We ran G0W0 with spin-orbit coupling on SnPbTe2 [Pmc21, No. 26] and found that its calculated band gap is 0.46 eV.
In experiments on BeTe (zinc blende, F-43m), the band gap is 2.8 eV (300 K, indirect, optical reflection). When B8 beryllium telluride is calculated with DFT-HSE06, the calculated band gap is 0.00 eV.
When Cu2SbAsTe2 [Pmn21] is calculated with DFT-r2SCAN, the calculated band gap is 0.00 eV.
When Mg32TeSe25S6 [P-6m2, No. 187] is calculated with DFT-r2SCAN, the calculated band gap is 3.05 eV.
Experimentally, BaCuSF (P4/nmm) has a band gap of 3.2 eV (P4/nmm, 298 K, bulk, undoped). When BaCuSF [P4/nmm] is calculated with DFT-HSE06, the calculated band gap is 2.83 eV.
When SnCdSe2 [Pnma, No. 62] is calculated with DFT-r2SCAN, the calculated band gap is 1.85 eV.
We ran r2SCAN+rVV10 on ZnCoP2S6 [P21] and found that its calculated band gap is 0.91 eV.
When Be2Sr3Ba3O8 [P-6, No. 174] is calculated with an optimally tuned hybrid with spin-orbit coupling, the calculated band gap is 4.46 eV.
When potassium ditungstate [P21/c, No. 14] is calculated with r2SCANh, the calculated band gap is 3.70 eV.
We ran DFT-r2SCAN on Mn3Ga4 [C2/m] and found that its calculated band gap is 0.00 eV.
When GaZnLiAs2 [P-4m2, No. 115] is calculated with G0W0 with spin-orbit coupling, the calculated band gap is 1.07 eV.
When Li2Cs4SiAs2Te2 [P2/c, No. 13] is calculated with DFT-HSE06, the calculated band gap is 1.89 eV.
When Ca2Pd12AgTl [Cmme] is calculated with BEEF-vdW, the calculated band gap is 0.00 eV.
When Ca4Ni3O12 [P-1, No. 2] is calculated with r2SCAN+U+rVV10, the calculated band gap is 0.77 eV.
We ran DFT-HSE06 on FeK6Sb5S12 [C2, No. 5] and found that its calculated band gap is 1.93 eV.
We ran DFT-r2SCAN on YNi4Si [Cmmm] and found that its calculated band gap is 0.00 eV.
When PdCs8I6 [Pm-3m, No. 221] is calculated with DFT-HSE06, the calculated band gap is 1.35 eV.
When ordered Ge0.5Si0.5O2 [Cmmm, No. 65] is calculated with DFT-HSE06, the calculated band gap is 5.29 eV.
When AlBe2CuTe4 [Pmn21, No. 31] is calculated with HSE06 with spin-orbit coupling, the calculated band gap is 1.98 eV.
When BAs (F-43m) is measured, the band gap is 1.82 eV (zincblende). When cubic boron arsenide (start: r²SCAN) is calculated with GW (G0W0 from r2SCAN), the calculated band gap is 2.06 eV.
We ran DD-r2SCANH on AlSiCN [P3m1, No. 156] and found that its calculated band gap is 5.04 eV.
When Rb2AsP2 [Fmmm, No. 69] is calculated with DFT-HSE06, the calculated band gap is 1.16 eV.
When IrBa3O6 [P21/c, No. 14] is calculated with DFT-r2SCAN, the calculated band gap is 0.72 eV.
We ran DFT-HSE06 on indium arsenate [P3121, No. 152] and found that its calculated band gap is 4.48 eV.